Simulation summary

r2SCAN+U run on La16CuNi7O32 (No. 2), element: O finished: energy of a vacancy of O in a face = 3.18 eV
r²SCAN run on PtCuBe4 (No. 216) finished: volume = 9.4 Å³/atom